{"compound": "α-Al2O3", "system": "F(O)-V(Al) pair, charge 0, spin 1, about C1 symmetry, nucleus: Al with 6 O at 1.82 to 1.99 Å, 1.93 Å from the atom with the most spin", "method": "HSE06 hybrid DFT", "²⁷Al CQ [MHz]": 3.21, "ηQ": 0.61, "atomic spin population (Voronoi partitioning) [electrons]": -0.006, "local s-channel spin population (PAW-sphere projection) [electrons]": -0.003, "p-orbital spin population in the atom's PAW sphere [electrons]": -0.004, "d contribution to the site's PAW-sphere spin magnetisation [electrons]": -0.001}